Computed values

compound  space group  system  method  result
CaPd₄Ge₂  P4₂/mnm  -  isotropic Eliashberg theory in r²SCAN  isotropic Eliashberg T_c (r2SCAN, SOC-corrected where applicable) 0.4 K
Ti3N2  R-3c  -  isotropic Eliashberg theory in r²SCAN  isotropic Eliashberg T_c (r2SCAN, SOC-corrected where applicable) 0.3 K
Sc₃As₂S  Immm  -  isotropic Eliashberg theory in r²SCAN  isotropic Eliashberg T_c (r2SCAN, SOC-corrected where applicable) 0.0 K
Cu3SeBr2  Imm2  -  isotropic Eliashberg theory in r²SCAN  isotropic Eliashberg T_c (r2SCAN, SOC-corrected where applicable) 0.0 K
Ti3C2N  Immm  -  isotropic Eliashberg theory in r²SCAN  isotropic Eliashberg T_c (r2SCAN, SOC-corrected where applicable) 0.5 K
Ta₃W₅  R3̄m  spin-orbit: if heavy  Eliashberg theory (on r²SCAN's linear response, with PBEsol's spin-orbit correction)  isotropic Eliashberg T_c (r2SCAN, SOC-corrected where applicable) 0.0 K; superconducting transition temperature from anisotropic Eliashberg theory in r2SCAN, including any correction for spin-orbit coupling 0.0 K; electron-phonon mass enhancement parameter λ 0.22; electron-phonon-coupling-weighted log-average phonon energy 17.3 meV; r2SCAN electronic specific heat coefficient γ, including any spin-orbit correction 10.74 mJ/(mol K²); electron–phonon coupling constant times mean square phonon energy (r2SCAN, including any spin–orbit correction) 81 meV²
Ti3GaO  Cmcm  spin-orbit: if heavy  isotropic Eliashberg theory in r²SCAN  isotropic Eliashberg T_c (r2SCAN, SOC-corrected where applicable) 2.6 K
Nb₃B₄  Immm  -  isotropic Eliashberg theory in r²SCAN  isotropic Eliashberg T_c (r2SCAN, SOC-corrected where applicable) 0.2 K
PdGe₂  Pnnm  -  isotropic Eliashberg theory in r²SCAN  isotropic Eliashberg T_c (r2SCAN, SOC-corrected where applicable) 0.7 K
Pr₁₂MgNi₆  Im3̄  -  isotropic Eliashberg theory in r²SCAN  isotropic Eliashberg T_c (r2SCAN, SOC-corrected where applicable) 1.5 K
MgTiNi  P4/nmm  -  isotropic Eliashberg theory in r²SCAN  isotropic Eliashberg T_c (r2SCAN, SOC-corrected where applicable) 1.9 K
Mg3HfIr4  Im-3m  spin-orbit: if heavy  Eliashberg theory (on r²SCAN's linear response, with PBEsol's spin-orbit correction)  isotropic Eliashberg T_c (r2SCAN, SOC-corrected where applicable) 0.0 K; superconducting transition temperature from anisotropic Eliashberg theory in r2SCAN, including any correction for spin-orbit coupling 0.0 K; electron-phonon mass enhancement parameter λ 0.14; electron-phonon-coupling-weighted log-average phonon energy 13.6 meV; r2SCAN electronic specific heat coefficient γ, including any spin-orbit correction 6.47 mJ/(mol K²); electron–phonon coupling constant times mean square phonon energy (r2SCAN, including any spin–orbit correction) 45 meV²
CoIn₃  P4₂/mnm  -  isotropic Eliashberg theory in r²SCAN  isotropic Eliashberg T_c (r2SCAN, SOC-corrected where applicable) 0.0 K
NbMoB  Cmcm  -  isotropic Eliashberg theory in r²SCAN  isotropic Eliashberg T_c (r2SCAN, SOC-corrected where applicable) 0.0 K
TiNbC2  R-3m  -  isotropic Eliashberg theory in r²SCAN  isotropic Eliashberg T_c (r2SCAN, SOC-corrected where applicable) 5.0 K
LaPt₆B₂  R3̄m  spin-orbit: if heavy  Eliashberg theory (on r²SCAN's linear response, with PBEsol's spin-orbit correction)  isotropic Eliashberg T_c (r2SCAN, SOC-corrected where applicable) 0.2 K; superconducting transition temperature from anisotropic Eliashberg theory in r2SCAN, including any correction for spin-orbit coupling 0.2 K; r2SCAN electron-phonon coupling constant λ including any spin-orbit correction 0.39; Allen-Dynes logarithmic average frequency ω_ln (r2SCAN, any SOC correction included) 13.4 meV; r2SCAN electronic specific heat coefficient γ, including any spin-orbit correction 10.84 mJ/(mol K²); clean-limit London penetration depth (r2SCAN, with any spin-orbit correction) 59 nm
BaCuGa  P6₃/mmc  spin-orbit: if heavy  isotropic Eliashberg theory in r²SCAN  isotropic Eliashberg T_c (r2SCAN, SOC-corrected where applicable) 2.2 K
Sc3TiN4  R-3m  spin-orbit: if heavy  isotropic Eliashberg theory in r²SCAN  isotropic Eliashberg T_c (r2SCAN, SOC-corrected where applicable) 0.3 K
TiNi₃Al₂  P3̄m1  -  isotropic Eliashberg theory in r²SCAN  isotropic Eliashberg T_c (r2SCAN, SOC-corrected where applicable) 0.5 K
Sr₇Pd₅  C2/m  -  isotropic Eliashberg theory in r²SCAN  isotropic Eliashberg T_c (r2SCAN, SOC-corrected where applicable) 0.0 K
YSc4O  Cmcm  -  isotropic Eliashberg theory in r²SCAN  isotropic Eliashberg T_c (r2SCAN, SOC-corrected where applicable) 0.6 K
TmNiSi₂  Cmcm  -  isotropic Eliashberg theory in r²SCAN  isotropic Eliashberg T_c (r2SCAN, SOC-corrected where applicable) 0.3 K
ZnZr₈N₄  I4/m  -  isotropic Eliashberg theory in r²SCAN  isotropic Eliashberg T_c (r2SCAN, SOC-corrected where applicable) 2.4 K
Ba₃Nb₂S₇  I4/mmm  -  isotropic Eliashberg theory in r²SCAN  isotropic Eliashberg T_c (r2SCAN, SOC-corrected where applicable) 0.0 K